Simulation summary

According to r²SCAN, Ca2SiS4 [Ama2] has an E_f of -1.76 eV/atom.

At the MACE-MPA-0 (machine-learned potential) level, Na2InSbI6 [R3] shows an E_f of -0.88 eV/atom.